Crystal  System  Method  Remark  Molecular ΔE_ads (negative for binding) [eV]
amorphous Ta2O5 with 4.7 OH per nm²  tricarbonyl(2,3-dimethylbutadiene)ruthenium adsorbed, 1.27 nm² cell  r2SCAN+rVV10  not checked against measurements; one patch of a glass that a learned potential made; the slab has a lower form  -1.17